Computed values

- B1 Dy2 Re2 Si2 in C2/m: DFT-r2SCAN mass per unit volume 10.45 g/cc, total density of states (TDOS) at EF 0.48 per eV per atom
- Ag2 Ga1 In1 O4 in P2/m: DFT-HSE06 computed Eg (direct) 1.78 eV
- Co3 Fe5 in Im3̄m: OFR2 mass per unit volume 8.50 g/cc, total density of states (TDOS) at EF 0.30 per eV per atom
- Al4 Ga2 O9 in C2/m: DFT-PBEsol bulk modulus K 184 GPa
- potassium tetraiodozincate in P2₁/m: DFT-r2SCAN computed E_gap 3.71 eV
- Nb1 Ta2 in P3̄m1: DFT-r2SCAN surface energy of the most stable facet and termination 2.17 J m⁻², Φ (lowest-energy face, lowest-energy termination) 4.58 eV
- Li6 Pd12 U1 in R3̄: DFT-r2SCAN formation energy -0.41 eV per atom
- Ga2 Ge1 O5 in Cmcm: DFT-r2SCAN electron effective mass 0.29 mₑ
- Ir3 Si1 in I4/mcm: DFT-PBEsol total magnetic moment per atom 0.00 μ_B/atom
- Ti1 W7 in P4/mmm, (111) slab: DFT-r2SCAN work function 4.15 eV
- ZrGa2 in I41/amd, (116) surface: r2SCAN+rVV10 surface energy 1.58 J m⁻²
- Ir1 Ni1 Si1 in Pnma: DFT-r2SCAN mass per unit volume 12.81 g/cc, energy relative to competing phases 31 meV atom⁻¹, cohesive energy 6.01 eV per atom, total density of states (TDOS) at EF 0.60 per eV per atom
- Br48 Ga1 Sb15 in Cm: HSE06+D3 total magnetic moment per atom 0.00 μ_B/atom
- Be2 Te3 Zn1 in Cc, (010) slab: RPBE E_ads(H) from RPBE 1.21 eV
- N1 Zn1 Zr3 in Cmcm: DFT-r2SCAN formation energy -1.01 eV per atom
- Ag1 Au1 in R3̄m, (011̄2) slab: the study of adsorption in the RPA (on RPBE's orbitals and structures) ΔE_RPA(top − best non-top site) for CO 0.02 eV
- Cd8 Hg3 Te12 W1 in P1: r2SCAN+rVV10 formation energy -0.23 eV per atom
- Hf3 N4 Y1 in R3̄m, (011̄8) slab, slab: large: RPBE E_ads(H) from RPBE -0.43 eV
- Zn2SiO4 in Pbca, (001) surface: DFT-r2SCAN surface energy 0.72 J m⁻²
- Ca1 Mg1 Pd1 in Pnma, (210) slab: DFT-r2SCAN surface energy 0.83 J m⁻²
- Ag1 La1 O2 in R3̄m: B3LYP (remark: without LO-TO splitting) highest phonon wavenumber at q = 0 (without LO–TO splitting) 557 cm-1
- Al2 Sc1 Zn1 in P4/mmm: DFT-r2SCAN bulk modulus K 91 GPa
- Hg8Cd3WTe8S4 in Cm: DFT-r2SCAN maximum on-site magnetic moment 0.34 μ_B, magnetisation μ0M 0.00 T, absolute DOS spin polarization at EF 0.00 %, E(lowest non-FM order) − E(FM) -4 meV per magnetic atom
- Ag8 Al7 Ga1 O16 in P3̄m1: DFT-HSE06 computed E_gap 2.77 eV
- Li2 O6 Te1 W1 in P2₁/c: r2SCAN+rVV10 shear modulus of elasticity 34 GPa, Young's modulus of elasticity 86 GPa
- Al2 N4 Sr3 in Pnna: r2SCAN+rVV10 average volume per atom 15.5 Å³ per atom
- Sc11Rh4Al9 in Cmmm: DFT-r2SCAN average volume per atom 18.7 Å³ per atom
- chalcopyrite silver aluminium telluride: r2SCAN+rVV10, without spin-orbit coupling, at 300 K m*_DOS,e 0.14 mₑ, hole density-of-states effective mass 0.60 mₑ
- Mo6Fe7 in R-3m, (0001) surface: DFT-r2SCAN (remark: on the Mo side of (0001), next to Fe and Mo) r2SCAN dissociative adsorption energy of H₂ (adjacent fragments) -1.55 eV
- TaNi6Al in P63/mmc, interstitial P: DFT-r2SCAN binding energy Eb of one inserted P atom -2.11 eV, V(host + one P atom) − V(host) 18.3 Å³, difference in total cell magnetic moment (with minus without one interstitial P atom) 0.00 μ_B
- CaMg28Cr2VO32 in Fmm2: DFT-HSE06 (remark: the magnetic order is undecided) maximum on-site magnetic moment 3.10 μ_B, magnetisation μ0M 0.10 T, E(lowest non-FM order) − E(FM) -23 meV per magnetic atom
- Ti5O2 in C2/c, (001) surface: DFT-r2SCAN surface energy 2.22 J m⁻²